First-principles data

Q: What does r2SCAN ΔSCF on r2SCAN+rVV10 geometries give for a surface Hf atom (bonded to 6 O; 1.5 Å below the adsorbate-free surface's top heavy atom) beside the adsorbed product of the step O-H* + (O)2HfCl2* → (O)3HfCl* + HCl (earlier: HfCl4 binds at O-H and loses Cl as HCl, then the grafted group loses Cl as HCl to another O-H) on hydroxylated monoclinic HfO₂(001) surface (7.6 bridging OH/nm²) (coverage = 0.95/nm2) (remark: its lab check passed, but had no case like this; its calibration, in a metal, may not carry over; the product may have lower forms; less sure for a transition metal in a compound)?
A: The core-level Hf 4f7/2 binding energy (from the vacuum level of the adsorbate-free surface, calibrated to one measured line) is 21.15 eV.